Computed values

Ti on Si's site next to a vacancy of N in β-Si3N4 (P63/m) (on the N site with 3 Si neighbours at a mean 1.74 Å, net spin 1 μB at charge -2 and 2 μB at charge -3) was studied in HISS (remark: the spin is unsure), where its total mass-weighted distortion ΔQ (-2/-3) equals 1.11 amu^½ Å and its maximum displacement of any atom between the q = -2 and q = -3 geometries equals 0.10 Å.
Rh(EtCp)(chd) adsorbed on Rh(211) precovered with 1.1 (EtCp) per nm² (1.78 nm² cell, chd: 1,3-cyclohexadiene) was studied in r2SCAN+rVV10//rev-vdW-DF2 (remark: the same calculation in rev-vdW-DF2 missed its lab check on clean surfaces; an adsorbate's ring lies on the surface, and has nearly left its metal; the slab's lower magnetic state isn't used), where its energy of adsorption (negative = exothermic) equals -3.82 eV and its shift in adsorption energy vs. the clean surface (positive if weaker) equals 0.41 eV.
polar Pca2₁ HfO2 containing Gd on 6.25% of cation sites together with compensating O-site vacancies on 1.56% of O sites (clamped to the polar phase's (111) plane at +1% biaxial strain, in its own lowest orientation, one quasi-random Hf30Gd2O63 cell) was studied in r²SCAN (remark: not checked against measurements), where its total energy relative to the ferroelectric orthorhombic (Pca2_1) film equals 0.0 meV per formula unit.
One impact of a neutral 50 eV Xe atom on bare monoclinic HfO2(-111) (incident along the normal, on a line that passes 0.80 Å from O 1.2 Å below the top and 1.59 Å from Hf 1.2 Å below the top, slab at 0 K) was studied in r2SCAN molecular dynamics (remark: not checked against measurements; one trajectory, not a mean), where its number of original slab bonds still broken between the remaining atoms after relaxation equals 9 and its bond formation count in the slab between the remaining atoms, after relaxing equals 11.
The band of the Si-O stretch of OH bonded to Si (the lower in wavenumber of 2 such; one mode per cell) at the reacting site after the step O-SiMe3* + SiH(NMe2)3 → O-SiH(NMe2)2* + SiMe3(NMe2) (earlier: SiMe3(NMe2) binds at O-H and loses NMe2 as HNMe2) on α-cristobalite SiO2(101) with a single-silanol density of 4.9 nm⁻² (1.6 nm² cell) was studied in rev-vdW-DF2 (remark: not checked against measurements; the product may have lower forms), where its infrared band strength per cell for out-of-plane polarisation equals 32 km/mol.
Within HSE06 on r2SCAN geometries, a Ga atom (bonded to 4 O; 3.71 Å from the defect) at an O vacancy holding one H (charge -1; as H on metal; the missing O was bonded to 3 Ga; nearest metals Ga at 1.5 Å, Ga at 1.5 Å, Ga at 1.8 Å, Ga at 3.3 Å and Ga at 3.5 Å) in amorphous GaZnO_x (Ga/Zn = 5/1) (remark: such values missed their lab check; a learned potential made the glass; metals trap two of the electrons) is found to have a nuclear quadrupole coupling constant C_Q of ⁷¹Ga of 17.3 MHz.
Within r²SCAN, an In atom (bonded to 6 O; 3.67 Å from the defect) at an O vacancy (charge +2; the missing O was bonded to 4 In; nearest metals In at 2.0 Å, In at 2.2 Å, In at 2.3 Å, In at 2.3 Å and Ga at 3.4 Å) in a-In–Ga–Zn–O with cation ratio In:Ga:Zn = 10:1:1 (remark: not checked against measurements; a learned potential made the glass; without the cell's charged background, about 0.2 eV higher per unit of positive charge; with the core hole its sign may differ) is found to have an initial-state In 1s binding energy relative to the average for indium in the defect-free film of -0.17 eV and a defect-induced initial-state shift in the In 1s binding energy of the same atom of 0.05 eV.
Within transition-state theory on HSE06-D3(BJ)//r2SCAN+rVV10, the reaction O-H* + TiCl4 → O-TiCl3* + HCl (first ligand exchange) on GaAs(110) passivated with OH on Ga and H on As, one on each top-layer atom (1.35 nm² cell) (remark: r2SCAN+rVV10 missed its lab check on barriers; a lower path may exist) is found to have a log10 of the rate constant in s⁻¹ from the adsorbed state at 100 °C of 6.2, a log10 of the rate constant in s⁻¹ from the adsorbed state at 200 °C of 7.6, a log10 of the rate constant in s⁻¹ from the adsorbed state at 300 °C of 8.6 and a log10 of the rate constant in s⁻¹ from the adsorbed state at 400 °C of 9.3.
VC (Fm-3m) (in tension along [100], other stresses relaxed) was studied in r²SCAN (remark: past the first instability in r2SCAN), where its separation of the vanadium–carbon neighbours most extended by the load at 5% applied tensile strain equals 2.176 Å, its separation of the vanadium–carbon neighbours most extended by the load at 7.5% applied tensile strain equals 2.228 Å, its separation of the vanadium–carbon neighbours most extended by the load at 10% applied tensile strain equals 2.280 Å, its separation of the vanadium–carbon neighbours most extended by the load at 12.5% applied tensile strain equals 2.331 Å, its separation of the vanadium–carbon neighbours most extended by the load at 15% applied tensile strain equals 2.383 Å and its separation of the vanadium–carbon neighbours most extended by the load at 17.5% applied tensile strain equals 2.435 Å.
the breaking of the Si-N bond by OH⁻(aq) in SiN_x modeled as the cluster Si(OH)3-NH2 (2 further explicit waters, etchant at 1 mol/L, associative path) was studied in ωB97M-V/C-PCM//B3LYP-D4 (remark: this method missed its lab check), where its ΔGRC relative to isolated reactants (T = 25 °C) equals -8.5 kJ mol⁻¹, its relative Gibbs energy of TS1 (Si-O formation, 25 °C, separated reactants taken as zero) equals 27.9 kJ mol⁻¹, its ΔG of the first intermediate (adduct) vs. separated reactants at 25 °C equals 5.2 kJ mol⁻¹, its ΔG of TS2 vs. separated reactants (H transfer, 25 °C) equals 20.8 kJ mol⁻¹, its ΔG(separated reactants → adduct Int2) at 25 °C equals -3.3 kJ mol⁻¹ and its ΔG‡ for H transfer via TS3 measured from the separated reactants at 25 °C equals 4.3 kJ mol⁻¹.
P_Si–V_Si in zircon-type hafnium orthosilicate (charge 0, C1 symmetry) was studied in HSE06 at r2SCAN's lattice, where its mean separation of the defect's phosphorus atom from 4 neighbouring oxygen atoms equals 1.538 Å and its O-O bond distance at the defect site equals 1.303 Å.
Within RPBE on r2SCAN+rVV10 geometries, a T-phase (P4mm) PbTiO3 (001) layer between two grounded Au (001) contacts (17 cation planes thick, ending in TiO2, fcc Au strained to fit the film, abrupt single-domain model) (remark: not checked against measurements; the electrode is strained by up to 5.7%; sensitive to the k-mesh; a band edge is near the Fermi level in r2SCAN+rVV10, so carriers may spill into the film) is found to have a through-thickness electric field in the film (positive along P, negative against it) of -2.6 MV/cm.
The band of the antisymmetric Mo-C stretch of C bonded to three Mo and O (mixed with the skeletal bend at C bonded to three Mo and O; one mode per cell) at the reacting site after the step Ru(dmbd)(CO)3 → Ru(dmbd)(CO)2* + CO* (dmbd = 2,3-dimethylbutadiene) on bare Mo(110) (1.1 nm² cell) was studied in r2SCAN+rVV10 (remark: the product may have lower forms), where its bond length averaged over the stretching bonds equals 2.326 Å, its longitudinal Cartesian force constant between the bonded atoms equals 4.6 eV/Å² and its contribution of the assigned motion to the band equals 58 %.
Co on Sn's site in rutile SnO2 (P42/mnm) (charge +1, spin 1, about C2v symmetry, nucleus: O with 1 Co at 1.99 Å and 2 Sn at 2.28 Å, 1.99 Å from the atom with the most spin) was studied in HSE (remark: the ground state is unsure), where its isotropic ¹⁷O HFCC equals -28.6 MHz, its axial component of the ¹⁷O hyperfine tensor, (A∥ − A_iso)/2 equals -64.1 MHz, its oxygen-17 quadrupole coupling constant (QCC) equals -11.7 MHz, its nuclear quadrupole coupling asymmetry η equals 0.44, its local spin population from Voronoi analysis equals 0.863 electrons and its s contribution to the site's PAW-sphere spin magnetisation equals 0.013 electrons.
An In atom (neighbours O at 2.07, 2.10, 2.14, 2.25 and 2.31 Å; nearest metal Ga at 3.28 Å; 3.21 Å from the defect) at an O vacancy (charge +2; the missing O was bonded to 3 In; nearest metals In at 2.7 Å, In at 2.7 Å, Ga at 2.8 Å, In at 2.9 Å and In at 3.2 Å) in amorphous InGaO_x (In/Ga = 1/1) was studied in r²SCAN (remark: not checked against measurements; a learned potential made the glass; without the cell's charged background, about 0.2 eV higher per unit of positive charge; with the core hole its sign may differ), where its initial-state In 1s binding energy relative to the average for indium in the defect-free film equals 0.67 eV and its defect-induced initial-state shift in the In 1s binding energy of the same atom equals 0.38 eV.
Within DD-r2SCAN, N_O–N_O in cubic scandium(III) oxide (Ia-3, #206) (in its lowest form at each charge) (remark: not checked against measurements) is found to have a (+3/+2) triple donor level above the valence band of 2.08 eV, a pressure coefficient of the (+3/+2) charge transition level with respect to the valence band edge of -32 meV/GPa and a ∂(E_CBM − ε(+3/+2))/∂P of 40 meV/GPa.
Within LAK on r2SCAN geometries, an In atom (bonded to 6 O; to 5 O without the defect; 2.74 Å from the defect) at interstitial H (charge -1; as a hydroxyl; nearest metals Ga at 2.5 Å, Ga at 2.7 Å, In at 2.7 Å, In at 2.7 Å and Zn at 2.8 Å) in a-In–Ga–Zn–O with cation ratio In:Ga:Zn = 1:4:1 (remark: such values missed their lab check, which had only other elements; a learned potential made the glass; metals trap two of the electrons, and in HSE06 such forms are almost never as stable as charge +1; includes a lasting rearrangement of the glass; the sign means little, as η is near 1) is found to have a ¹¹⁵In quadrupolar coupling constant C_Q of -137 MHz.
Sc on Si's site next to a vacancy of C in 4H-SiC (P63mc) (4H polytype, charge 0, spin 1/2, on the hexagonal site of C and the quasi-cubic site of Si, about Cs symmetry, nucleus: C with 4 Si at 1.88 to 1.92 Å and 1 Sc at 2.91 Å, 1.88 Å from the atom with the most spin) was studied in HSE, where its smallest-magnitude principal value of the ¹³C hyperfine tensor equals 30.5 MHz, its A(¹³C) principal value (second largest in magnitude) equals 31.1 MHz, its largest-magnitude principal value of the ¹³C hyperfine tensor equals 50.4 MHz and its core polarisation term of the ¹³C isotropic HFCC equals -6.11 MHz.
Within PBEsol on r2SCAN geometries, an extra Zr atom in hydrogenated amorphous silicon carbonitride (SiCN:H) with 39% H (charge 0, mean over cells) (remark: not checked against measurements; the glass is a bond-switching model; a lower path may be missing) is found to have an effective migration barrier over 10 Å, measured from the lowest site of 5.12 eV.
Cd migration by the vacancy mechanism in TiSi2 (Cmcm) (on Si's site, paired with a vacancy of Si, axes a < c < b, rich limits set by the pure elements or spontaneous vacancies, ignoring other compounds) was studied in PBEsol on r2SCAN geometries (remark: the same calculation in r2SCAN missed its lab check; diffusion in real samples may be far faster), where its diffusion activation energy at the equilibrium vacancy concentration under Ti-rich conditions equals 0.77 eV and its diffusion activation energy at the equilibrium vacancy concentration under Si-rich conditions equals 1.78 eV.
Within GGA-PBEsol, the point defect Fe_i in theta-aluminium oxide (C2/m, #12) (in the lowest form on its migration path) (remark: a rival form or path lies close; the supercell may bias an open shell's anisotropy; not checked against measurements) is found to have a lowest principal elastic dipole moment at charge +3 and EF = Ev (positive sign: defect expands the lattice) of 12.5 eV, a median eigenvalue of Pij for q = +3 and EF = Ev (positive = lattice expansion) of 17.7 eV and a P_max(q = +3, EF = E_VBM), largest eigenvalue of the elastic dipole tensor (positive = expansion) of 27.3 eV.
Within harmonic transition-state theory on optB88-vdW//rev-vdW-DF2, the reaction Ni(CH3CH(CH2)CH3)Cl* → Ni(CH3C(CH2)CH3)Cl* + H* on Al-terminated NiAl(100) (remark: the same calculation in rev-vdW-DF2 missed its lab check on barriers; a bond is so stretched that an adsorbate may be little more than its pieces; the barrier may be too low, as DFT didn't follow the whole path) is found to have a base-10 logarithm of the per-site reverse rate constant in s⁻¹ at 300 °C and unit coverages of 6.0.
wurtzite GaN with Be on 12.5% of the cation sites and Ge on 12.5% of the cation sites (stress-free, one quasi-random Ga36Be6Ge6N48 cell, single domain) was studied in r2SCAN+rVV10 (remark: not checked against measurements), where its piezoelectric stress coefficient e33 equals 0.63 C/m2, its piezoelectric stress coefficient e31 equals -0.37 C/m2, its piezoelectric stress coefficient e15 equals -0.25 C/m2 and its clamped-film piezoelectric coefficient e31,f equals -0.52 C/m2.
The point defect Co_Ti in tetragonal strontium titanium oxide (charge -2, spin 3/2, about Ci symmetry, nucleus: Ti with 6 O at 1.81 to 2.05 Å, 3.86 Å from the atom with the most spin, mean of 4 alike) was studied in HSE (remark: hardly checked against measurements for such a metal; some of the distortion may be the host's own), where its ⁴⁷Ti Fermi contact term a_iso equals -1.15 MHz and its dipolar hyperfine constant T for ⁴⁷Ti (A∥ = a_iso + 2T) equals -0.21 MHz.